Calculated properties

When rhombohedral BaNiF6(11-20) on a rhombohedral MgPdF6(21-3-2) substrate is calculated with r²SCAN+rVV10, the interfacial work of separation is 0.59 J/m^2, the shortest nearest-neighbor distance across the interface is 2.04 Å and the interface dipole is -1.37 eV.

We ran r²SCAN+rVV10 on I-43d Y2C3(110) on P-421m BaS3(001) (remark: this method failed a lab check: work of separation) and found that its interfacial work of separation is 3.38 J/m^2.

We ran r²SCAN+rVV10 on cubic AlAs(100) on a tetragonal Pb2ZrTiO6(110) [perovskite (100)] substrate and found that its interfacial work of separation is 1.77 J/m^2, its shortest nearest-neighbor distance across the interface is 1.83 Å and its interface dipole is 2.17 eV.

When orthorhombic TaIrTe4(001) on a cubic K(111) substrate is calculated with r²SCAN+rVV10, the interfacial work of separation is 0.71 J/m^2, the shortest nearest-neighbor distance across the interface is 3.33 Å and the contact potential difference Φ(TaIrTe4) − Φ(K) is 2.37 eV.

We ran r²SCAN+rVV10 on cubic MgAl2O4(110) on an orthorhombic KNbO3(010) substrate and found that its interfacial work of separation is 2.49 J/m^2, its shortest nearest-neighbor distance across the interface is 1.88 Å and its interface dipole is 0.36 eV.

We ran r²SCAN+rVV10 on tetragonal InGaAs2(100) [zincblende (110)] on an orthorhombic Sr2Nb2O7(010) substrate and found that its interfacial work of separation is 0.80 J/m^2, its shortest nearest-neighbor distance across the interface is 2.33 Å and its interface dipole is 0.93 eV.

We ran r²SCAN+rVV10 on cubic Nb3Au(111) on a hexagonal MoTe2(0001) substrate (remark: this method failed a lab check: work of separation) and found that its interfacial work of separation is 1.36 J/m^2.

When cubic ZnTe(110) on a hexagonal BaAgP(10-12) substrate is calculated with r²SCAN+rVV10, the interfacial work of separation is 0.96 J/m^2, the shortest nearest-neighbor distance across the interface is 2.33 Å and the interface dipole is 1.80 eV.